DFT results

r2SCAN+D4 gives Sb8Se3 (R-3m) a volume of 29 Å³ per atom.